{"formula": "SrZrTeO6", "sg": "P312, trigonal", "xc": "the RPA on the rivals' mixture (on r2SCAN's orbitals)", "energy above the mixture of competing phases (RPA) [meV per atom]": 34}
{"formula": "HfZr4N5", "sg": "I4/m, tetragonal", "xc": "the RPA on the rivals' mixture (on r2SCAN's orbitals)", "energy above the mixture of competing phases (RPA) [meV per atom]": 27}